TaMo3Se8 (#6), two-dimensional structure, number of layers: 2; HSE06; density of states within about 0.2 eV of the Fermi energy: 0.263 states/eV per atom
HfAuAg (#129); TM (remark: doubtful: it includes the strain energy of another functional's geometry); E_f: -0.29 eV per atom
Pd8Zn2Sb (#12), (110)-oriented surface, 7.7 Å thin film; HSE06; vacuum work function: 4.49 eV
In3GaAsPSb2 (#38); PBEsol; GH: 25.10 GPa; VRH-averaged elastic modulus E: 64.82 GPa; highest zone-center phonon frequency of the computed cell: 281.8 cm-1; excess enthalpy over a mechanical mixture of Amm2 In3GaAs2Sb2 and Amm2 In3GaP2Sb2: 10.87 meV/atom; Voigt-Reuss-Hill Poisson ratio ν_VRH: 0.291; Vickers hardness HV from an empirical formula: 3.791 GPa